Computed values

B3LYP-D4/C-PCM with 12 explicit outer waters gives Pb(C₂H₇NO)(OH)(H₂O)⁺ (aq) (seesaw, singlet, ligand bound by 1 alcohol OH and 1 amine N, protonated at coordinated alcohol O; ligand, in any protonation state: ethanolamine) a mean bond length from Pb to the ligand's amine N of 2.480 Å, a mean bond length from Pb to the ligand's alcohol OH of 2.624 Å, a mean bond length from Pb to hydroxide of 2.270 Å, a mean bond length from Pb to water of 2.638 Å, a number of hydrogen bonds donated to the outer waters of 5 and a number of hydrogen bonds accepted from the outer waters of 4.